* Rh3Zn8 [C2/m, #12]: r2SCAN energy width ΔE of the hyperbolic window 0.00 eV, average interband contribution to Im(ε) in the 800–2500 nm range 33